Task: estimate the r²SCAN result for orthorhombic BaCaMg2Au4Sn2 (C222, #21).
Answer: mean interatomic distance between calcium and its 16 nearest neighbouring atoms 3.604 angstrom